Within PBEsol, a neutral gold-on-germanium antisite (Au_Ge) in BaAuGe (P6_3/mmc) (24-atom supercell, elemental reference states) (remark: doubtful) is found to have a formation energy of 0.09 eV.
A neutral tantalum-on-chromium antisite (Ta_Cr) in Ta2CrFe3 (R-3m) (24-atom supercell, elemental reference states) was studied in PET-OMat-S (machine-learned potential), where its formation energy equals 0.49 eV.
A neutral Al interstitial in LaGa3Al (I4mm) (25-atom cell, from the pure elements) was studied in PBEsol, where its formation energy equals 2.99 eV.
The neutral bismuth self-interstitial (Bi_i) in CaLa2Bi9 (P4/mmm) (24-atom supercell, elemental reference states) was studied in r2SCAN, where its formation energy equals 1.42 eV.
Within r2SCAN, a neutral missing aluminum atom (v_Al) in ordered Ga0.5Al0.5As (Cm) (40-atom supercell, elemental reference states) (remark: doubtful: it includes the strain energy of another functional's geometry) is found to have a formation energy of 1.58 eV.
Within SevenNet-0 (machine-learned potential), a neutral tin-on-selenium antisite (Sn_Se) (next to 3 In and 1 Mg) in MgSnIn4Se8 (R3m) (28-atom supercell, elemental reference states) is found to have a formation energy of 1.55 eV.
A neutral missing tin atom (v_Sn) in CaCu3Sn4O12 (Im-3) (40-atom supercell, elemental reference states) was studied in r2SCAN+D3(BJ)-ATM, where its formation energy equals 8.26 eV.
A neutral S vacancy (site 2 of 4) in HgZn3S2Se2 (P3m1) (48-atom cell, from the pure elements) was studied in r2SCAN, where its formation energy equals 1.47 eV.
Within r2SCAN, the neutral zinc self-interstitial (Zn_i) in Cd2HgZn3Se6 (P3m1) (36-atom supercell, elemental reference states) is found to have a formation energy of 2.15 eV.
Within LDA, a neutral tellurium-on-tungsten antisite (Te_W) in ordered TiW0.5Mo0.5Te4 (P-6m2) (48-atom supercell, elemental reference states) (remark: doubtful: it includes the strain energy of another functional's geometry) is found to have a formation energy of 2.07 eV.
Within r2SCAN, a neutral In-on-Al antisite (next to 3 As and 1 P) in In3AlP3As (Cm) (32-atom cell, from the pure elements) is found to have a formation energy of 0.67 eV.
A neutral Sr vacancy in SrFeRhAs2 (I-4m2) (25-atom cell, from the pure elements) was studied in MS-B86bl (remark: doubtful: it includes the strain energy of another functional's geometry), where its formation energy equals 2.44 eV.
Within SevenNet-l3i5 (machine-learned potential), a neutral Ni-on-Si antisite (next to 3 Si and 4 Ti) in TiNiSi4 (C2/m) (36-atom cell, from the pure elements) is found to have a formation energy of 0.16 eV.
The neutral carbon interstitial (C_i) in Pd2O3 (Cmmm) (supercell of 30 atoms, under palladium-rich conditions) was studied in r2SCAN+rVV10 (remark: doubtful: it includes the strain energy of another functional's geometry), where its formation energy equals 1.76 eV.
Within MACE-MPA-0 (machine-learned potential), a neutral missing phosphorus atom (v_P) in LaCo2SiP (I4mm) (25-atom supercell, elemental reference states) is found to have a formation energy of 3.76 eV.
Within HSE06, a neutral missing niobium atom (v_Nb) in Bi3NbO7 (C222_1) (44-atom supercell, elemental reference states) (remark: doubtful: it includes the strain energy of another functional's geometry) is found to have a formation energy of 13.45 eV.